Calculated properties

With RPBE//rev-vdW-DF2, we obtain for CH₃CH* dissociation into CH₃* and CH* on Ru(0001) (remark: not checked against measurements) a reaction energy at infinite separation of the adsorbed species of -0.27 eV.
Calculations on the gas-phase dissociation HfEt(NMe2) → HfEt + NMe2 with r2SCAN-D4//ωB97X-D3(BJ) (remark: not checked against measurements; the spin-orbit correction may lower a closed shell slightly too much) yield a bond dissociation energy D_0 of 3.92 eV.
Calculations on an ordered alloy with Ti on 1 of 16 Ge sites in germanium (Ge) (#227) (charge-neutral Ge₁₅Ti cell with F4̄3m symmetry, under [111] uniaxial tensile stress, remaining stresses zero) with DFT (r2SCAN) yield an E_strain at tensile strain ε = 15% of 154.1 meV/atom, an E_strain at tensile strain ε = 17.5% of 198.0 meV/atom, an E_strain at tensile strain ε = 18.6% of 218.4 meV/atom and an E_strain at tensile strain ε = 20% of 242.1 meV/atom.
With ωB97M-V//PBE0-D3(BJ), we obtain for the gas-phase reaction Mo((CH3)3CN)2Cl2 → Mo((CH3)3CN)Cl2 + (CH3)3CN (remark: not checked against measurements; unsure, as CCSD(T) disagrees; a species has a lower, rearranged form) a reaction enthalpy at 298 K of 406.4 kJ mol⁻¹.
Calculations on gaseous RhOF (name: fluorooxorhodium) with ωB97M-V//ωB97X-D3(BJ) yield a Rh 4d contribution to the orbital occupied by the extra electron at the optimized anion geometry of 41 %, a Rh 5s contribution to the orbital occupied by the extra electron at the optimized anion geometry of 39 %, an O 2p contribution to the orbital occupied by the extra electron at the optimized anion geometry of 15 % and a r.m.s. radius of the attached electron's orbital in the geometry-optimised anion of 1.5 Å.
With PBEsol on r2SCAN+rVV10 geometries, we obtain for the 8-formula-unit rutile TiO₂ cell containing 1 Be in place of Ti and 1 more in interstitial positions (lowest-energy configuration in the search, zero-stress geometry, symmetry P1, a ≤ b along the parent rutile axes) (remark: not checked against measurements; the rutile cell is partly reconstructed) an average BEC of Ti along a of 5.77 e, a mean Born charge of titanium in the b direction of 5.84 e, a Born effective charge along c averaged over all Ti ions of 6.65 e, an average BEC of Be along a of 2.23 e, a mean Born charge of beryllium in the b direction of 1.68 e and a Born effective charge along c averaged over all Be ions of 2.70 e.
With B2GP-PLYP-D3(BJ)//ωB97X-D3(BJ), we obtain for the gas-phase DEA reaction e⁻ + SnH → Sn + H⁻ (remark: not checked against measurements; an atom's spin-orbit lowering may be too small) a thermodynamic threshold energy at 0 K of 1.94 eV.
Calculations on the gas-phase reaction TaF2 → TaF + F with a collision-limit estimate on r2SCAN-D4//PBE0-D3(BJ) (remark: not checked against measurements; a ground state's spin is unsure; spin-orbit coupling is treated only roughly; the program warned about an electronic state) yield a log10 of an upper bound on the high-pressure rate constant in s⁻¹ at 200 °C of -60.4, a log10 of an upper bound on the high-pressure rate constant in s⁻¹ at 300 °C of -47.1 and a log10 of an upper bound on the high-pressure rate constant in s⁻¹ at 400 °C of -37.7.